DFT results

compound, system, theory, displacement of the Ge atom from the lattice site (charge +2) [Å]
rutile titanium(IV) oxide, Ge_{Ti}, DD-RSH-CAM, 0.26